DFT results

When ordered Sn0.5Ge0.25Si0.25O2 in I-4 (+1.6% biaxial strain parallel to (110)) is calculated with GGA-PBEsol, the strain energy Es is 3.389 meV/atom and the average in-plane normal stress (+ tensile, − compressive) is 3.460 GPa.

When ordered Zn2Sn0.5Si0.5O4 in F-43m is calculated with GGA-PBE, the softest optical mode frequency at q = 0 (negative if unstable) is 69.06 cm⁻¹ and the double refraction (ne − no) is 0.000.

We ran GGA-PBE on HfGeO4 in Cmmm and found that its static dielectric constant ε0 is 22.0.

When GaAl5N6 in Pm is calculated with GGA-PBEsol, the average nearest-neighbor distance at the 4-coordinate N site is 1.904 Å.

We ran SevenNet-l3i5 (machine-learned potential) on ZnCrSi in C2 and found that its volume is 13.2 A^3/atom.

We ran GGA-PBE on Ta4Co7Cu in C2/m (-0.5% biaxial strain parallel to (100)) and found that its N(E) within ~0.4 eV of EF is 1.345 states/eV per atom.

When CaVCrO4 in Imma is calculated with PET-OMat-S (machine-learned potential) (remark: without LO-TO splitting), the top zone-centre optical mode is 640 cm⁻¹.

When Li2NbPO6 in R3 is calculated with DFT-LDA (remark: doubtful), the mh* (harmonic average over directions) is 2.893 mₑ.

When Co2PtNiSi4 in Pm is calculated with GFN1-xTB (tight binding) (remark: doubtful: it relaxed to a cell whose proportions differ from the given one's by over 8%), the volume is 13.4 A^3/atom.

We ran EAM (force field) on Fe2CoCu in Pmmm and found that its volume is 11.7 A^3/atom.

When BiAlO3 in P4mm is calculated with GGA-PBE (remark: doubtful: it includes the strain energy of another functional's geometry), the formation energy is -1.93 eV/atom.

We ran GGA-PBEsol on NiCu2 in I4/mmm (keeping the PtCu2 lattice) (remark: doubtful) and found that its N(E) within ~0.2 eV of EF is 0.663 states/eV per atom.

We ran DFT-LDA on a sheet of ordered GeS1.25Se0.75 (keeping the Sn4S5Se3 lattice) (remark: doubtful) and found that its E_vac − E_VBM is 6.48 eV.

We ran r²SCAN on NiCu4Al7 in Pmmm (remark: doubtful: it includes the strain energy of another functional's geometry) and found that its formation energy is -0.16 eV/atom.

When RbGaO2 in Fd-3m is calculated with DFT-LDA, the electron effective mass m* is 0.30 mₑ.

We ran r²SCAN+rVV10 on a sheet of ordered ReS1.5Se0.5 (remark: doubtful: it includes the strain energy of another functional's geometry) and found that its formation energy is -0.36 eV/atom.